First-principles data

Within BEEF-vdW, Sr$_2$ZnO$_3$ (space group No. 71) is found to have a polycrystalline transverse sound velocity of 2.974 km s⁻¹ and a Debye temperature (elastic) of 394.1 K.
Within HISS, ordered GaP$_{0.2}$As$_{0.8}$ (space group No. 82) is found to have a polycrystalline transverse sound velocity of 3.267 km s⁻¹ and a Debye temperature (elastic) of 385.0 K.
Sr4ZnCdAs4 (space group Cm) was studied in DFT-PBEsol, where its polycrystalline transverse sound velocity equals 2.295 km s⁻¹ and its Debye temperature (elastic) equals 252.4 K.
NaLi2AgSr2S4 (space group Cm) was studied in PET-OMat-S (machine-learned potential), where its polycrystalline transverse sound velocity equals 2.625 km s⁻¹ and its Debye temperature (elastic) equals 308.6 K.
ordered Sn$_{0.25}$Ge$_{0.25}$Si$_{0.5}$O$_2$ (space group No. 35) was studied in DFT-PBEsol, where its polycrystalline transverse sound velocity equals 5.074 km s⁻¹ and its Debye temperature (elastic) equals 799.1 K.
Within SevenNet-0 (machine-learned potential), Nb$_3$VPt$_6$Zn$_2$ (space group No. 107) is found to have a polycrystalline transverse sound velocity of 1.418 km s⁻¹ and a Debye temperature (elastic) of 191.1 K.
Within DFT-PBEsol, Al$_7$PAs$_6$ (space group No. 160) is found to have a polycrystalline transverse sound velocity of 3.383 km s⁻¹ and a Debye temperature (elastic) of 397.1 K.
Within DFT-PBEsol, Ga$_5$B$_3$P$_8$ (space group No. 160) is found to have a polycrystalline transverse sound velocity of 4.187 km s⁻¹ and a Debye temperature (elastic) of 539.3 K.
Within DFT-PBEsol, K3AgAu2Cl6 (space group C2/m) is found to have a polycrystalline transverse sound velocity of 0.643 km s⁻¹ and a Debye temperature (elastic) of 65.22 K.
ZnInGaTe3S (space group P1) was studied in MACE-MPA-0 (machine-learned potential), where its polycrystalline transverse sound velocity equals 1.825 km s⁻¹ and its Debye temperature (elastic) equals 192.7 K.
CdZn$_2$Se$_2$Te (space group No. 36) was studied in DFT-PBEsol, where its polycrystalline transverse sound velocity equals 1.949 km s⁻¹ and its Debye temperature (elastic) equals 220.0 K.
YSO (space group No. 64) was studied in DFT-PBEsol, where its polycrystalline transverse sound velocity equals 3.419 km s⁻¹ and its Debye temperature (elastic) equals 449.4 K.